Computed values

Formula; Symmetry; Method; Remark; Result
ruthenium monosilicide; Pmmn, No. 59; MACE-MPA-0 (machine-learned potential); doubtful: it relaxed to a cell whose proportions differ from the given one's by over 8%; volume 13 Å³ per atom
SrCaP4O8; Cm, No. 8; MACE-MPA-0+D3(BJ) (machine-learned potential); -; lowest optical phonon frequency at Γ (imaginary shown as negative) -395.9 cm^-1